Calculated properties

Within r²SCAN on HSE06 geometries, a Si–vacancy defect pair (Si$_{Zr}$–Va$_{O}$) in monoclinic ZrO$_{2}$ (P2$_{1}$/c) (charge +1, spin 1/2, on the O site with 3 Zr at a mean 2.09 Å, about C1 symmetry, nucleus: Zr with 6 O at 2.03 to 2.29 Å, with the most spin) (remark: not checked against measurements; this charge is never the stable one) is found to have a quadrupole interaction constant eQV_zz/h for zirconium-91 of -48.7 MHz.